First-principles data

Formula	Space group	Theory	Calculated VBM–CBM gap [eV]
Y2N	P-3m1	DFT-HSE06	0.00
CuMnHfSe4	Imma	DFT-HSE06	0.00
KCu2AsS3	P-1	DFT-HSE06	2.16
Ag6SeF12	R-3	DFT-HSE06	0.00